First-principles data

Crystal; Theory; Remark; Activation barrier from the adsorbed reactant [eV]
the reaction CCCHCHCC* → CCHCHCC* + C* on Ir(100); rev-vdW-DF2; this method missed its lab check; 1.39